First-principles data

When GeWO5 in I4mm, #107 is calculated with DFT-PBEsol, the lowest optical phonon at the zone centre (negative if imaginary) is -183.2 cm⁻¹.

We ran rigid-ion Morse (force field) on CaZnTi2O6 in P4/mmm, #123 and found that its lowest optical phonon at the zone centre (negative if imaginary) is -118.1 cm⁻¹.